DFT results

[DFT-PBEsol] SrZn2F6 (P-31m) (remark: doubtful): hole effective mass mh* harmonically averaged over directions = 4.888 m_0
[PBEsol+D3(BJ)] Ba₃Sr₃S₂Te₂Se₂ (P2/m, No. 10): hole effective mass mh* harmonically averaged over directions = 0.374 m_0, energy of mixing ΔE_mix (reference states: Ba₃STeSe and Sr₃STeSe, both in space group P2/m) = 40.05 meV per atom
[DFT (r2SCAN)] Cs₃RbK₂Sb₂ (P3m1, No. 156) (remark: doubtful): hole effective mass mh* harmonically averaged over directions = 1.374 m_0
[MS0] SrAg2SeTe (P3m1): hole effective mass mh* harmonically averaged over directions = 0.268 m_0
[DFT-PBEsol] BaHfS3 (R-3c): hole effective mass mh* harmonically averaged over directions = 0.294 m_0
[DFT (r2SCAN)] Lu₄Te₃S₃O (C2, No. 5): hole effective mass mh* harmonically averaged over directions = 0.406 m_0, median photon energy hν for optical transitions = 4.503 eV
[TM] Li₂TlAsS₄ (I-42m, No. 121) (remark: doubtful): hole effective mass mh* harmonically averaged over directions = 0.742 m_0
[HSE12s] Be₂CuGaS₄ (I-42m, No. 121): hole effective mass mh* harmonically averaged over directions = 0.529 m_0
[DFT (r2SCAN)] MgCd₂Se₃ (Cc, No. 9): hole effective mass mh* harmonically averaged over directions = 0.364 m_0
[DFT (r2SCAN)] Mg₂SnGe₃O₆ (Cm, No. 8): hole effective mass mh* harmonically averaged over directions = 1.472 m_0, median photon energy hν for optical transitions = 5.688 eV
[MGGAC] As2Te2S (C2/m): hole effective mass mh* harmonically averaged over directions = 0.151 m_0
[N12] Zn₂In₂O₅ (R3m, No. 160) (remark: doubtful): hole effective mass mh* harmonically averaged over directions = 2.640 m_0
[MS2] CsRbTe3 (Cmc21) (remark: doubtful): hole effective mass mh* harmonically averaged over directions = 1.079 m_0
[r2SCAN+D3(BJ)] InRhBr₆ (C2, No. 5) (remark: doubtful): hole effective mass mh* harmonically averaged over directions = 1.902 m_0
[DFT (LDA)] Mg₅S₃TeSe (Imm2, No. 44): hole effective mass mh* harmonically averaged over directions = 0.386 m_0
[r2SCAN+D4] CsBiSTe (R3m) (remark: doubtful): hole effective mass mh* harmonically averaged over directions = 0.685 m_0
[DFT (r2SCAN)] La2SeS3 (Imm2): hole effective mass mh* harmonically averaged over directions = 0.698 m_0, energy of mixing ΔE_mix (reference states: LaSe₂ and LaS₂, both in space group Immm) = -14.37 meV per atom
[MS0] HfTi3Se8 (P1): hole effective mass mh* harmonically averaged over directions = 0.287 m_0
[optB88-vdW] Sn₃GeS₄Se₄ (Pm, No. 6): hole effective mass mh* harmonically averaged over directions = 0.483 m_0
[DFT (r2SCAN)] Cs₂RbAg₃As₂ (R-3m, No. 166): hole effective mass mh* harmonically averaged over directions = 1.054 m_0, modulus of rigidity (Hill average) = 6.05 GPa, modulus of elasticity (Hill average) = 16.59 GPa, c11 = 32.12 GPa, c12 = 11.88 GPa, c13 = 16.41 GPa
[DFT-PBEsol] Ba₂Zr₃O₈ (C2/m, No. 12) (remark: doubtful): hole effective mass mh* harmonically averaged over directions = 2.612 m_0
[rVV10] Ca₂PbBr₆ (C2/m, No. 12), nanosheet, 1 layer (remark: doubtful): hole effective mass mh* harmonically averaged over directions = 1.668 m_0
[DFT-PBEsol] RbMgBi (P4/nmm, No. 129): hole effective mass mh* harmonically averaged over directions = 0.398 m_0, modulus of rigidity (Hill average) = 12.30 GPa, modulus of elasticity (Hill average) = 30.56 GPa, c11 = 46.64 GPa, c12 = 6.96 GPa
[optPBE-vdW] NiO2 (P63mc), sheet, 2 layers: hole effective mass mh* harmonically averaged over directions = 3.147 m_0